Compound; Space group; Functional; Result
AgMg2InS4; No. 8; r2SCAN meta-GGA; "dNN(Mg–S) 2.41 angstrom; dNN(In–S) 2.42 angstrom; dNN(Ag–S) 2.50 angstrom"
AgAlSe2; P-4m2; r2SCAN+rVV10; "dNN(Al–Se) 2.41 angstrom; dNN(Ag–Se) 2.63 angstrom"
Sr2RhTaO6; No. 87; r2SCAN meta-GGA; "dNN(Ta–O) 1.97 angstrom; dNN(Rh–O) 2.03 angstrom; dNN(Sr–O) 2.61 angstrom"
CoAuO2; No. 166; r2SCAN+U; "dNN(Co–O) 1.92 angstrom; dNN(Au–O) 2.09 angstrom"
FeScIrO6; P-31c; r2SCAN+U; "dNN(Ir–O) 1.93 angstrom; dNN(Fe–O) 2.04 angstrom; dNN(Sc–O) 2.08 angstrom"
NaLi3(NH2)4; I-4; r2SCAN meta-GGA; "dNN(N–H) 1.02 angstrom; dNN(Li–N) 2.04 angstrom; dNN(Na–N) 2.48 angstrom"
TiVF6; No. 225; r2SCAN+U; "dNN(Ti–F) 1.89 angstrom; dNN(V–F) 2.03 angstrom"
Cs2NaTlF6; No. 225; r2SCAN meta-GGA; "dNN(Tl–F) 2.18 angstrom; dNN(Na–F) 2.32 angstrom; dNN(Cs–F) 3.18 angstrom"
Tl2SiF6; Fm-3m; r2SCAN meta-GGA; "dNN(Si–F) 1.70 angstrom; dNN(Tl–F) 3.01 angstrom"
scheelite-type silver perrhenate; -; r2SCAN meta-GGA; "dNN(Re–O) 1.74 angstrom; dNN(Ag–O) 2.51 angstrom"
Hf6VSb2; P-62m; r2SCAN meta-GGA; "dNN(Hf–V) 2.63 angstrom; dNN(Hf–Sb) 2.97 angstrom"
hexagonal BaVS3; P63/mmc; r2SCAN meta-GGA; "dNN(V–S) 2.38 angstrom; dNN(Ba–S) 3.35 angstrom"
V3B4; No. 71; r2SCAN meta-GGA; "nearest-neighbour B–B distance 1.72 angstrom; dNN(V–B) 2.20 angstrom"
ordered Hf0.5Zr0.5O2; No. 109; r2SCAN meta-GGA; "dNN(Hf–O) 2.09 angstrom; dNN(Zr–O) 2.10 angstrom"
CaTi2O5; No. 59; r2SCAN meta-GGA; "dNN(Ti–O) 1.71 angstrom; dNN(Ca–O) 2.40 angstrom"
Ag3Ni2O4; No. 194; r2SCAN+U; "dNN(Ni–O) 1.97 angstrom; dNN(Ag–O) 2.05 angstrom"
KV(HPO3)2; No. 36; r2SCAN+U; "dNN(H–P) 1.39 angstrom; dNN(P–O) 1.52 angstrom; dNN(V–O) 1.99 angstrom; dNN(K–O) 2.90 angstrom"
ordered Ga0.5Al0.5BO3; No. 148; r2SCAN meta-GGA; "dNN(B–O) 1.38 angstrom; dNN(Al–O) 1.92 angstrom; dNN(Ga–O) 2.00 angstrom"
Hg2PCl2; C2/m; r2SCAN+rVV10; "nearest-neighbour P–P distance 2.18 angstrom; dNN(Hg–P) 2.40 angstrom; dNN(Hg–Cl) 2.43 angstrom"
CsSnS3; No. 2; r2SCAN+rVV10; "nearest-neighbour S–S distance 2.10 angstrom; dNN(Sn–S) 2.42 angstrom; dNN(Cs–S) 3.49 angstrom"
RuC4O4F6; No. 2; r2SCAN+rVV10; "dNN(C–O) 1.24 angstrom; dNN(C–F) 1.32 angstrom; dNN(Ru–O) 2.05 angstrom"
BaPtTeO6; P312; r2SCAN meta-GGA; "dNN(Te–O) 1.95 angstrom; dNN(Pt–O) 2.02 angstrom; dNN(Ba–O) 2.68 angstrom"
BaAl2Se4; No. 66; r2SCAN+rVV10; "dNN(Al–Se) 2.38 angstrom; dNN(Ba–Se) 3.37 angstrom"
NiUO4; No. 74; r2SCAN+U; "dNN(U–O) 1.96 angstrom; dNN(Ni–O) 1.99 angstrom"